Simulation summary

Ti2Se3 (Cc) was studied in DFT-r2SCAN, where its plasma frequency ω_p equals 1.89 eV, its rms Fermi velocity ⟨v_F²⟩^(1/2) equals 2.69 ×10⁵ m/s, its product of resistivity and mean free path equals 37.9 ×10⁻¹⁶ Ω m², its minimum plasma energy ħω_p equals 0.56 eV, its largest principal plasma frequency equals 2.31 eV and its ρλ product along the best axis equals 25.8 ×10⁻¹⁶ Ω m². Rb2LiPbBr5 (Cmc2_1) was studied in r2SCAN+rVV10, where its mean Bader charge on rubidium atoms equals 0.84 e, its mean Bader charge on lithium atoms equals 0.90 e, its mean Bader charge on lead atoms equals 1.19 e and its mean Bader charge on bromine atoms equals -0.76 e. Within r2SCAN+rVV10, BaCaAuSb (F-43m) is found to have a bulk modulus B of 42 GPa. Within r2SCAN+rVV10, In2Se3 (R-3c) is found to have an absorption cross section per unit volume of a small sphere in water from 400 to 700 nm of 5.3 μm²/μm³ and an absorption cross section per unit volume of a small sphere in water from 700 to 1350 nm of 1.2 μm²/μm³. Within r2SCAN+U, RbMn(PO4)2 (P-1) is found to have an electron DOS effective mass of 2.4 mₑ, an effective density of states at the conduction band edge at 300 K of 9.2e+19 cm^-3, an energy separation to the next conduction band of the same spin of 1.78 eV, an energy separation to the opposite-spin conduction band minimum of 2.66 eV, a hole eff. mass of 3.3 mₑ and a hole DOS effective mass of 4.6 mₑ. Within DFT-r2SCAN, SrNiRhAs2 (I-4m2) is found to have a theoretical energy gap of 0.00 eV. Within DFT-HSE06, ZnPtF6 (P-31c) is found to have a theoretical energy gap of 4.34 eV. CaSi2 (P4_332) was studied in DFT-r2SCAN, where its average volume of calcium atoms by Bader partitioning equals 14.7 Å3 and its average volume of silicon atoms by Bader partitioning equals 24.8 Å3. Within DFT-r2SCAN, Ag5CuF6 (P-1) is found to have a silver 4d occupation number per atom of 9.9, a barycentre of the filled part of the Ag 4d band referenced to the Fermi energy of -2.97 eV, a copper 3d occupation number per atom of 9.2, a barycentre of the filled part of the Cu 3d band referenced to the Fermi energy of -2.95 eV, a fluorine 2p occupation number per atom of 5.7 and a barycentre of the filled part of the F 2p band referenced to the Fermi energy of -5.25 eV. Lu2Pd2In (P4/mbm) was studied in DFT-r2SCAN, where its plasma frequency ω_p equals 3.67 eV, its rms Fermi velocity ⟨v_F²⟩^(1/2) equals 4.80 ×10⁵ m/s, its product of resistivity and mean free path equals 19.7 ×10⁻¹⁶ Ω m², its minimum plasma energy ħω_p equals 3.21 eV, its largest principal plasma frequency equals 4.44 eV and its ρλ product along the best axis equals 15.2 ×10⁻¹⁶ Ω m². Within r2SCAN+U, Ac2NiRhO6 (P2_1/c) is found to have a first-neighbor distance r(Rh–O) of 1.98 angstrom, a first-neighbor distance r(Ni–O) of 2.03 angstrom and a first-neighbor distance r(Ac–O) of 2.54 angstrom. Ba2HgO2Br2 (C2/m) was studied in r2SCAN+rVV10, where its effective electron mass at 10° to the a* axis equals 0.56 mₑ, its effective electron mass at 10° to the c direction equals 0.57 mₑ and its effective mass of electrons along the crystallographic b axis equals 0.59 mₑ. AgBiOTe (P4/nmm) was studied in DFT-r2SCAN, where its electron band mass equals 0.19 mₑ. Within DFT-r2SCAN, Y3Rh9Sn3Si2 (P-62m) is found to have an yttrium 4d occupation number per atom of 2.0, a barycentre of the filled part of the Y 4d band referenced to the Fermi energy of -3.01 eV, a rhodium 4d occupation number per atom of 8.4, a barycentre of the filled part of the Rh 4d band referenced to the Fermi energy of -2.84 eV, a tin 5s occupation number per atom of 1.3 and a barycentre of the filled part of the Sn 5s band referenced to the Fermi energy of -8.56 eV. Within DFT-r2SCAN, ScTi2AuN (P4/mmm) is found to have a nitrogen 2p occupation number per atom of 4.2 and a barycentre of the filled part of the N 2p band referenced to the Fermi energy of -5.06 eV. The 119Sn Mössbauer resonance in Ca2Pt2Al3Sn (Cm) was studied in DFT-r2SCAN, where its Sn Mössbauer shift δ (w.r.t. CaSnO3 or SnO2) equals 1.78 mm/s, its quadrupole splitting ΔE_Q of Sn equals -0.74 mm/s, its principal component of the electric field gradient at the tin site equals 8.96 ×10²¹ V/m² and its η_Q(Sn) equals 0.14.